DFT results

## ScZrNi2Al4 in Amm2
DFT-r2SCAN results
TCR at room temperature: 0.38 % per K
volume resistivity at 77 K: 2.2 μΩ cm
resistivity of a 8 nm nanowire along the most favorable of the three axes at room temperature: 24 μΩ cm
300 K current-weighted mean free path of conduction electrons: 15 nm
Drude relaxation time at room temperature: 24 fs
electron thermal conductivity k_e at room temperature (WF law): 40 W/m·K

## Zr4Zn2O in C2/m
DFT-r2SCAN results
TCR at room temperature: 0.36 % per K
volume resistivity at 77 K: 14 μΩ cm
resistivity of a 8 nm nanowire along the most favorable of the three axes at room temperature: 55 μΩ cm
300 K current-weighted mean free path of conduction electrons: 1.8 nm
Drude relaxation time at room temperature: 4.4 fs
electron thermal conductivity k_e at room temperature (WF law): 8.7 W/m·K